DFT results

monoclinic YSeO₃F (#11)
functional: SevenNet-l3i5 (machine-learned potential)
formation energy from the elements: -2.41 eV per atom

tetragonal Cu₂AgPS₄ (#121)
functional: GGA-PBEsol
remark: without LO-TO splitting
highest-frequency Γ mode without LO–TO splitting: 468 cm^-1

tetragonal CuMnIr₂Mg₈ (#89)
functional: MS-B86bl
remark: not the ground state
magnetization M: 0.38 Bohr magnetons per atom

tetragonal Hg₂CdMgSe₄ (#121), -0.8% [100] uniaxial strain
functional: r²SCAN
remark: without LO-TO splitting
highest-frequency Γ mode without LO–TO splitting: 274 cm^-1

tetragonal SnMn₂ (#139)
functional: GGA-PBEsol
density of states N(E) averaged over approximately E_F ± 0.2 eV: 1.110 states/eV per atom
average electron speed at the Fermi level: 2.190 10⁵ m/s
spin polarization near E_F: 40.62 %
Voigt–Reuss–Hill shear modulus: 45.43 GPa
modulus of elasticity (Hill average): 122.4 GPa
elastic constant C11: 149.5 GPa

tetragonal GaP (#136)
functional: vdW-DF2
calculated minimum vertical band gap: 1.464 eV
experiment: GaP (zincblende, F-43m): smallest direct gap = 2.8 eV (Γ15v to Γ1c)

tetragonal RbCs₃S₂ (#115), at 0.5 GPa
functional: PET-OMat-S (machine-learned potential)
atomic volume: 43.5 Å³/atom

tetragonal Na₂Ca₂SeTeF₂ (#99)
functional: SevenNet-0 (machine-learned potential)
formation energy from the elements: -2.18 eV per atom

BaZnO2 (P3121), -3% uniaxial strain along [1-100]
functional: HSE
lowest optical phonon frequency at Γ (imaginary shown as negative): 69.76 cm^-1

tetragonal TlTa₃ (#123)
functional: PET-OMAD-S (machine-learned potential)
atomic volume: 18.6 Å³/atom

Ga5P3Se3 (Pmm2)
functional: LDA
atomic volume: 21.7 Å³/atom

LiNbO3-type TiMgO₃
functional: WC
calculated energy gap: 3.39 eV
experiment: TiMgO3 (geikielite, R-3): band gap = 3.7 eV

cubic AgNiTe (#216), at the lattice parameters of NiCuTe
functional: WC
density of states N(E) averaged over approximately E_F ± 0.2 eV: 0.473 states/eV per atom
average electron speed at the Fermi level: 6.576 10⁵ m/s
largest single-site spin moment (m_max): 0.000 μ_B

tetragonal Al₃CuNi₄ (#123)
functional: GGA-PBEsol
room-temperature resistivity: 7.1 micro-ohm cm

monoclinic AuAl (#8)
functional: r²SCAN
density of states N(E) averaged over approximately E_F ± 0.2 eV: 0.259 states/eV per atom
isotropically averaged Drude plasma energy: 5.909 eV
ρ × λ (directional average): 13.97 10⁻¹⁶ Ω m²

Mg3BN3 (P63/mmc), -1.5% biaxial strain in the (0001) plane
functional: HSE
out-of-plane strain ε_⊥ for the (0001) orientation: 0.723 %

Mo5Cu (P4/mmm)
functional: TM
density of states N(E) averaged over approximately E_F ± 0.2 eV: 0.868 states/eV per atom

trigonal HgYO₆I (#149)
functional: r²SCAN
lowest optical phonon frequency at Γ (imaginary shown as negative): -32.72 cm^-1
average electronic part of the relative permittivity: 4.040
isotropically averaged refractive index n(λ → ∞): 2.010
birefringence (n_e − n_o): -0.145

tetragonal WSiO₄ (#109)
functional: r2SCAN+rVV10
formation energy from the elements: -2.33 eV per atom

SnGe3Si2N8 (R3m)
functional: r²SCAN
average electron effective mass: 0.42 m_e

orthorhombic LaSi₅ (#71)
functional: PET-OMAD-S (machine-learned potential)
atomic volume: 17.8 Å³/atom

CuAg3In (Cm)
functional: r²SCAN
density of states N(E) averaged over approximately E_F ± 0.4 eV: 0.276 states/eV per atom
maximum zone-centre phonon frequency ω_max of the modelled cell: 160.3 cm^-1
mixing energy relative to Ag₄In and Cu₄In in the I4/m structure: 51.38 meV per atom

B4 ZnO, (10-10)-plane biaxial strain: -0.8%
functional: Tersoff (force field)
strain-induced change in total energy: 0.897 meV per atom
mean in-plane stress σ_∥ (positive = tensile): -1.504 GPa

triclinic V₅NbHf₂S₁₂ (#1), (001)-plane biaxial strain: +2.4%
functional: MACE-MPA-0 (machine-learned potential)
lowest optical phonon frequency at Γ (imaginary shown as negative): 50.70 cm^-1

trigonal Al₃InN₂As₂ (#156)
functional: GGA-PBEsol
remark: without LO-TO splitting
highest-frequency Γ mode without LO–TO splitting: 672 cm^-1

FrK3Br4 (Cmmm)
functional: HSE
calculated energy gap: 5.18 eV

cubic AgPtTi₆ (#200)
functional: r2SCAN+rVV10
formation energy from the elements: -0.34 eV per atom

cubic SnCdRhRu (#216)
functional: GGA-PBEsol
density of states N(E) averaged over approximately E_F ± 0.2 eV: 0.351 states/eV per atom
average electron speed at the Fermi level: 6.570 10⁵ m/s
Voigt–Reuss–Hill shear modulus: 80.94 GPa
modulus of elasticity (Hill average): 212.1 GPa
elastic constant C11: 268.3 GPa
elastic constant C12: 145.6 GPa

orthorhombic SnZnCs₂ (#63)
functional: r²SCAN
atomic volume: 44.1 Å³/atom

monoclinic GaScN₂ (#12)
functional: HSE
calculated energy gap: 2.37 eV

tetragonal CdCuAgGeS₄ (#82)
functional: PET-MAD-S 1.6+D3(BJ) (machine-learned potential)
bulk elastic modulus: 68 GPa

trigonal Cu₃KSSe (#156)
functional: r²SCAN
low-frequency dielectric constant: 7.5